{"compound": "amorphous InGaZnO4 of low density (4.75 g/cm³)", "system": "O atom (bonded to 3 In and 1 Ga; to 2 In and 1 Ga without the defect; 3.36 Å from the defect) at an O vacancy (charge 0; the missing O was bonded to 3 In; nearest metals In at 1.9 Å, In at 2.1 Å, In at 2.4 Å, Ga at 3.3 Å and Ga at 3.6 Å)", "method": "HSE06 on r2SCAN geometries", "remark": "such values missed their lab check; a learned potential made the glass", "¹⁷O quadrupolar coupling constant C_Q [MHz]": 3.79}
{"compound": "gaseous SnCl(NH2)3", "system": "name: triamidochlorotin", "method": "binary-encounter-Bethe (BEB) theory on Hartree-Fock orbitals with an ωB97M-V threshold", "remark": "not checked against measurements", "electron-impact total ionization cross section (TICS) at 10 eV [Å²]": 0.00297, "electron-impact total ionization cross section (TICS) at 12 eV [Å²]": 0.547, "electron-impact total ionization cross section (TICS) at 15 eV [Å²]": 2.05, "electron-impact total ionization cross section (TICS) at 20 eV [Å²]": 5.14, "electron-impact total ionization cross section (TICS) at 30 eV [Å²]": 9.59, "electron-impact total ionization cross section (TICS) at 50 eV [Å²]": 13.3}
{"compound": "β-silicon nitride", "system": "Au at the Si position (AuSi)", "method": "DD-RSH-CAM", "q_min (lowest stable charge state) [e]": -3}
{"compound": "single O₂ molecule on freestanding graphene with a pore formed by removing one six-carbon ring and substituting N for the 6 edge atoms", "method": "HSE06-D3(BJ) on r2SCAN+rVV10 geometries", "remark": "r2SCAN+rVV10 missed its lab check on the few such cases measured; partly strain, at r2SCAN+rVV10's lattice constant", "permeation transition-state energy relative to the gas phase [eV]": 0.158, "permeation barrier from the physisorbed state [eV]": 0.277}
{"compound": "adsorbed CH₃CCH₂ on N/Ti-terminated TiN(100)", "method": "optB88-vdW//rev-vdW-DF2", "remark": "the same calculation in rev-vdW-DF2 missed its lab check", "E_form using CH₄ gas and H₂ gas as references [eV]": 2.95}
{"compound": "CH₄ on Si-terminated tetragonal WSi₂(112)", "method": "rev-vdW-DF2", "adsorption-induced change in zero-point energy [eV]": 0.02, "net Bader charge of the adsorbate [e]": -0.03, "work function change upon adsorption at one adsorbate per 1.24 nm² [eV]": -0.02, "wavenumber of the stiffest harmonic adsorbate mode [cm-1]": 3054}
{"compound": "BF₂* on Mo(321)", "method": "rev-vdW-DF2", "nearest surface Mo distance from adsorbate B [Å]": 2.28, "nearest surface Mo distance from adsorbate F [Å]": 2.48, "largest F-B bond length inside the adsorbate [Å]": 1.42}
{"compound": "CH₂F₂* on Ir(211)", "method": "optB88-vdW//rev-vdW-DF2", "remark": "the same calculation in rev-vdW-DF2 missed its lab check on binding energies", "harmonic free energy of adsorption at 10 Pa and 200 °C [eV]": 0.72, "harmonic free energy of adsorption at 10 Pa and 300 °C [eV]": 0.93, "harmonic free energy of adsorption at 10 Pa and 400 °C [eV]": 1.14}
{"compound": "1H-CaAlSi", "space_group": "P-6m2", "system": "r2SCAN structure", "method": "LAK", "(ρ₀λ)_a, constant mean free path [×10⁻¹⁶ Ω m²]": 17.0, "ρλ along the c axis at constant λ [×10⁻¹⁶ Ω m²]": 27.1, "ratio λ/⟨σ⟩ of mean free path to direction-averaged conductivity (constant λ) [×10⁻¹⁶ Ω m²]": 19.4}
{"compound": "single Kr atom on freestanding graphene with a pore formed by removing one C₆ ring and replacing the 6 edge atoms with O", "method": "transition-state theory on HSE06-D3(BJ) on r2SCAN+rVV10 geometries", "remark": "not checked against measurements; rough, by a factor of ten or more; no tunnelling", "common logarithm of the passage rate in s⁻¹ through one opening from gas at 1 bar and 25 °C": -5.9, "common logarithm of the passage rate in s⁻¹ through one opening from gas at 1 bar and 400 °C": 0.7}
{"compound": "Mo(CO)₆ on Si-terminated tetragonal MoSi₂(112)", "method": "detailed balance with unit sticking on optB88-vdW//rev-vdW-DF2", "remark": "the same calculation in rev-vdW-DF2 missed its lab check on binding energies; some starts fell apart, so it may be short-lived", "log10 k_des (s⁻¹) at 200 °C": 11.9, "log10 k_des (s⁻¹) at 300 °C": 13.0, "log10 k_des (s⁻¹) at 400 °C": 13.7}
{"compound": "GaAs (gallium arsenide)", "space_group": "F-43m", "system": "(111)[11-2] shear at a constant hydrostatic pressure of 4 GPa, other stress components relaxed, stress and strain relative to the hydrostatic state", "method": "HSE06 on r2SCAN geometries", "remark": "on a coarse k-mesh that may miss the band edges", "band-gap energy at the highest point of the r2SCAN stress–strain curve [eV]": 0.00}